Simulation summary

1. ordered CdS0.25Se0.5Te0.25 (space group Pmm2), pressure: 2 GPa: DFT-r2SCAN cell length a 4.322 Å, unit-cell parameter b 8.661 Å, cell length c 6.063 Å, volumetric mass density 5.614 g/cc, ⟨dNN⟩ 2.598 Å, average Cd-site bond length (4 nearest neighbors) 2.646 Å
2. ordered Ta0.5Nb0.5W2Mo (space group P-4m2): DFT-r2SCAN cell length a 4.516 Å, cell length c 6.389 Å, volumetric mass density 15.31 g/cc, ⟨dNN⟩ 2.765 Å
3. NbW4Mo intermetallic (space group C2/m): DFT-r2SCAN cell length a 9.549 Å, unit-cell parameter b 4.507 Å, cell length c 5.505 Å, volumetric mass density 15.85 g/cc, ⟨dNN⟩ 2.747 Å, cell angle beta (conventional cell) 125.2 degrees
4. Co6InSb (space group P4/mmm): DFT-r2SCAN (remark: doubtful) cell length a 3.772 Å, cell length c 7.525 Å